- Ga5 Nb1 Ru6 (space group Cmmm, orthorhombic): DFT-r2SCAN G-modulus 106 GPa, modulus of elasticity 277 GPa, lateral contraction ratio ν 0.30, calculated density 10.5 g/cm3, bulk modulus of elasticity 234 GPa, elastic anisotropy index Aᵁ 0.05
- S1 Sc1 Zr1 (space group P4/nmm, tetragonal): DFT-HSE06 computed E_gap 0.00 eV
- Hf1 Ni1 Zr1 (space group Ima2, orthorhombic): DFT-r2SCAN partial DOS of Hf 5d states at EF per eV and Hf atom 0.89, partial DOS of Zr 4d states at EF per eV and Zr atom 0.90, partial DOS of Ni 3d states at EF per eV and Ni atom 0.34
- Co1 Ni1 Ra2 S4 (space group P4mm, tetragonal): DFT-r2SCAN per-atom electron population of the occupied Ni(3d) states 8.5, normalized first moment of the occupied Ni 3d projected density of states about EF -2.96 eV, per-atom electron population of the occupied Co(3d) states 7.5, normalized first moment of the occupied Co 3d projected density of states about EF -3.10 eV, per-atom electron population of the occupied S(3p) states 5.2, normalized first moment of the occupied S 3p projected density of states about EF -3.18 eV
- C4H7ONICl (space group P-1, triclinic): r²SCAN+rVV10 electron mass 16° off the [1−1−1] direction 3.8 m_e, electron effective mass at 21° from the normal to the bc plane 14 m_e
- La4 Sb1 Si2 (space group I-42d, tetragonal): DFT-r2SCAN interband contribution to ε2 at 3 eV 13, interband contribution to ε2 at 5 eV 8.5
- Mn3B4 (space group Immm): DFT-r2SCAN unscreened free-carrier plasma energy ħω_p 3.92 eV, smallest principal value of unscreened ħω_p 3.13 eV, fraction of incident sunlight absorbed by an opaque specimen 44 %, visible light transmission (VLT) through a 10 nm film 24 %, width of the photon-energy range with hyperbolic dispersion 0.00 eV, average interband ε₂ between 800 and 2500 nm 34
- Hf2AlN MAX phase: DFT-r2SCAN reflectance at 450 nm 55 %, reflectance at 550 nm 46 %, reflectance at 633 nm 47 %, reflectance at 650 nm 47 %
- ErAcPdSe3 (space group P21/m): r²SCAN+rVV10 shifted to the HSE06 gap (remark: 4f levels left out) computed blueshift of the absorption onset from the bandgap 0.68 eV, energy at which direct absorption first reaches 10 per micrometre 2.52 eV, direct contribution to the absorption coefficient at 589 nm 6.7 per μm, maximum theoretical PV efficiency for a 0.5-micrometer-thick absorber (direct absorption only) 15.4 %
- Bi1 Cl1 F2 (space group Cmcm, orthorhombic): r²SCAN+rVV10 effective hole mass parallel to b 0.73 m_e, c-axis hole effective mass 2.3 m_e, hole eff. mass (a direction) 6.3 m_e
- TaNb2Ge (space group I-4): DFT-r2SCAN nearest-neighbour Nb–Ge distance 2.62 Å, dNN(Nb–Nb) 2.63 Å, nearest-neighbour Ta–Ge distance 2.65 Å
- Rb2InNpBr6 (space group P21/c): r²SCAN+U cell volume per atom 39.4 Å^3/atom
- Ca1 O8 V3 (space group C2/m, monoclinic): r²SCAN+U C46 -5.7 GPa
- SrLa3Ge8 (space group P-4m2): DFT-r2SCAN heat of formation -0.69 eV atom⁻¹
- Sc5 Te2 (space group Cmcm, orthorhombic): DFT-r2SCAN partial DOS of Sc 3d states at EF per eV and Sc atom 0.96, partial DOS of Te 5s states at EF per eV and Te atom 0.006, partial DOS of Te 5p states at EF per eV and Te atom 0.041
- LaScTiIr2 (space group I-4m2): DFT-r2SCAN average interband ε₂ between 800 and 2500 nm 36